Ca2Ni2Ge, (100) film, about 9 Å thick (on the ordered crystal's own axes), with Ba for the outermost Ca by HSE06 hybrid DFT -> density of states within about 0.2 eV of the Fermi level 0.510 states/eV per atom